Calculated properties

[r2SCAN+rVV10] α-quartz SiO₂(0001) with 9.7 geminal OH groups per nm², etch step (*O)2Si(OH)2 + HF(g) → (*O)SiF(OH)2 + *OH (HF breaking the Si-O back bond), surface unit cell of 1.44 nm² (remark: this method missed its lab check on barriers): intrinsic activation energy (relative to the adsorbed reactant) = 1.56 eV, relative energy of the transition state, with the separated reactants as zero = 0.98 eV, reverse reaction barrier = 1.00 eV
[PBE0-D3(BJ)/SMD//B3LYP-D4] hydrolysis of the Si–C bond of Si(OH)₃-CH₃ (a low-k organosilicate cluster model) in aqueous solution, direct reaction in pure water with no adduct, 3 more waters included explicitly, alternative to the lowest route found (remark: this method missed its lab check): ΔG‡(25 °C, largest rise from reactants or any earlier minimum) = 201.8 kJ/mol
[rev-vdW-DF2] CH₃C(CH)CH₂(ads) → CH₃C(CH)CH(ads) + H(ads) on hexagonal MoSi₂(101̄1) (Si termination): stretched C-H bond length in the TS geometry (bond breaking) = 1.60 Å, magnitude of the imaginary vibrational wavenumber at the saddle point, slab kept rigid = 687 1/cm, net atomic Bader charges summed over the adsorbate in the transition state = -1.80 e, zero-point energy correction to the forward activation energy = -0.14 eV
[ωB97M(2)//PBE0-D3(BJ)] gas-phase reaction W(NMe2)5 → W(NMe2)4 + NMe2 (remark: not checked against measurements): bond-breaking enthalpy at 298 K = 206.2 kJ/mol